Simulation summary

At the r2SCAN ΔSCF level, a vacancy of Zn next to interstitial H in InGaZnO4 in P2/m (Ga and Zn ordered in rows, charge -1, atom: Ga with 5 O at 1.87 to 2.02 Å, 3.1 Å from the defect) (remark: such values missed their lab check, which had only other elements) shows a ΔBE(Ga 2p) vs. defect-free bulk of -0.62 eV, an initial-state Ga 2p binding-energy shift with respect to the pristine crystal of -0.63 eV and a ΔEB(Ga 2p) due to final-state effects (vs. the pristine host) of 0.01 eV. At the r2SCAN ΔSCF level, a Ga self-interstitial in beta-Ga2O3 in C2/m, #12 (charge +3, on the Ga site with 6 O at 1.94 to 2.08 Å, atom: Ga with 4 O at 1.78 to 1.99 Å, part of the defect) (remark: such values missed their lab check, which had only other elements) shows a ΔEB(Ga 2p) relative to the perfect-crystal Ga site average of 1.97 eV, an initial-state Ga 2p binding-energy shift with respect to the Ga site average in the pristine crystal of 2.13 eV and a core-hole screening component of the Ga 2p XPS chemical shift with respect to the mean over gallium sites in the defect-free crystal of -0.16 eV.